Simulation summary

Q: What does optB88-vdW give for YHf<sub>2</sub>V (Pmm2, no. 25) (remark: doubtful: it includes the strain energy of another functional's geometry)?
A: The E<sub>f</sub> is 0.3 eV per atom.

Task: estimate the r²SCAN result for rock-salt GeTe (remark: doubtful: it includes the strain energy of another functional's geometry).
Answer: E<sub>f</sub> 0.0 eV per atom
Measurements on GeTe (R3m) find a formation enthalpy of -32.64 kJ/mol (298 K).

Task: estimate the PET-OMat-S (machine-learned potential) result for Au3In4Sn2 (P-3m1) (P-3m1 order with 33% unlike pairs).
Answer: E<sub>f</sub> -0.2 eV per atom

Q: What does GGA-PBEsol give for ordered Zr<sub>0.5</sub>Hf<sub>0.5</sub>O<sub>2</sub> (P-4m2, no. 115)?
A: The E<sub>f</sub> is -3.5 eV per atom.

Task: estimate the PET-MAD-S 1.6 (machine-learned potential) result for B<sub>4</sub>NP<sub>3</sub> (R3m, no. 160).
Answer: E<sub>f</sub> -0.3 eV per atom

Task: estimate the LDA result for ordered ZnSe<sub>0.5</sub>Te<sub>0.5</sub> (Pm, no. 6) (Pm order with 56% unlike pairs) (remark: doubtful: it includes the strain energy of another functional's geometry).
Answer: E<sub>f</sub> -0.5 eV per atom

Q: What does GGA-PBEsol give for Th2PO2I (P4mm)?
A: The E<sub>f</sub> is -2.6 eV per atom.

Q: What does LAK give for Ca<sub>2</sub>GeO<sub>4</sub> (P2<sub>1</sub>/c, no. 14) (remark: doubtful: it includes the strain energy of another functional's geometry)?
A: The E<sub>f</sub> is -2.8 eV per atom.

Q: What does PBE+U give for LiCr<sub>2</sub>IO<sub>6</sub> (P-31m, no. 162)?
A: The E<sub>f</sub> is -1.6 eV per atom.

Q: What does PBE+U give for TaVO<sub>5</sub> (Pnma, no. 62)?
A: The E<sub>f</sub> is -2.9 eV per atom.

Task: estimate the LDA result for PbSnS<sub>2</sub> (R3m, no. 160).
Answer: E<sub>f</sub> -0.3 eV per atom

Task: estimate the LDA result for Ba<sub>2</sub>ZnSO<sub>6</sub> (Fm-3m, no. 225).
Answer: E<sub>f</sub> -2.1 eV per atom

Task: estimate the GGA-PBEsol result for Al<sub>2</sub>NAs (P3m1, no. 156).
Answer: E<sub>f</sub> -0.5 eV per atom

Task: estimate the revPBE result for Ge<sub>2</sub>SbAsTe<sub>5</sub> (P3m1, no. 156) (remark: doubtful: it includes the strain energy of another functional's geometry).
Answer: E<sub>f</sub> -0.1 eV per atom

Task: estimate the MACE-MPA-0 (machine-learned potential) result for LaBi<sub>2</sub> (Cmce, no. 64).
Answer: E<sub>f</sub> -0.7 eV per atom

Task: estimate the LDA result for BiPb<sub>2</sub>TaO<sub>6</sub> (Pmm2, no. 25) (remark: doubtful: it includes the strain energy of another functional's geometry).
Answer: E<sub>f</sub> -1.9 eV per atom